Crystal & System & Theory & Remark & Bader charge of O (ground state) [e] & Bader charge of O (with the core hole, counting its charge) [e] \\
\hline
(-111)-oriented monoclinic HfO$_2$ after surface hydroxylation (2.3 × 10¹⁴ terminal and 2.3 × 10¹⁴ bridging OH groups/cm²) & surface O atom (bonded to 2 H and Hf; donating an H bond to O; 0.1 Å above the adsorbate-free surface's top heavy atom) beside reacted SF4 (split into F3S (on O) and F (on Hf)), coverage 0.76 per nm² & r²SCAN on r²SCAN+rVV10 geometries & other products may be lower & -1.30 & -1.03 \\